DFT results

MACE-MPA-0 (machine-learned potential) run on AgCr2O8Sc [I-4m2, #119], at 4 GPa finished: volume = 13 Å³ per atom
rev-vdW-DF2 run on BrCr2ITe2 [Pmm2, #25], spins ferromagnetic finished: calculated band gap = 0.0 eV
GW (G₀W₀@PBE) run on AlGaIn2O6 [Cm, #8] finished: calculated smallest direct gap = 3.426 eV
r2SCAN+rVV10 run on AlCo6Ga5 [Cmmm, #65] finished: density of states within about 0.4 eV of the Fermi level = 0.564 states/eV per atom
PBEsol run on Co3Ni2 [P4/mmm, #123], +1.5% biaxial strain in the (110) plane finished: strain normal to the (110) plane = -1.788 %
LDA run on brookite TiO2 [Pbca], +6.75% shear strain between [010] and [001] finished: hole mass (harmonic mean over directions) = 1.604 m_e [observed: unstrained TiO2 (anatase, I41/amd): hole mass = 0.8 m_e]
r2SCAN run on Ag2SiSnTe4 [P1, #1] finished: calculated band gap = 0.2 eV
WC run on ClFYb [P4/nmm, #129] finished: onset of strong absorption (10 per μm) = 2.255 eV, reflectance at 589 nm = 19.30 %, refractive index at 589 nm = 2.540, extinction coefficient at 589 nm = 0.240, refractive index at 193 nm = 2.259, extinction coefficient at 193 nm = 0.146
r2SCAN+rVV10 run on InSc2Se [R3m, #160] finished: density of states within about 0.2 eV of the Fermi level = 0.614 states/eV per atom, mean Fermi velocity = 3.527 10⁵ m/s
PBEsol run on Pd2Ta5 [I4/mmm, #139], +2.4% uniaxial strain along [100] finished: density of states within about 0.2 eV of the Fermi level = 0.849 states/eV per atom, uniaxial stress, positive in tension = 3.129 GPa
HSE06 run on AsFe3 [P6_3/mmc, #194] finished: calculated band gap = 0.0 eV
GFN1-xTB (tight binding) run on Ag6Pd [R-3m, #166], at 10 GPa finished: volume = 17 Å³ per atom